Calculated properties

* Rb2CdI2Cl2 in I4/mmm: MS2 (remark: doubtful: the cell and its end members may not have kept one structure) enthalpy of mixing ΔH_mix from the I4/mmm end members Rb2CdCl4 and Rb2CdI4 -34.69 meV/atom
* Rb2CdI3Cl in Immm, no. 71: PBE+D3(BJ) (remark: doubtful: the cell and its end members may not have kept one structure) enthalpy of mixing ΔH_mix from the I4/mmm end members Rb2CdCl4 and Rb2CdI4 -5.899 meV/atom